Calculated properties

HSE06 run on Mg₃Sc₄Ru (P4/mmm) (remark: doubtful: it includes the strain energy of another functional's geometry) finished: E_f = -0.30 eV atom⁻¹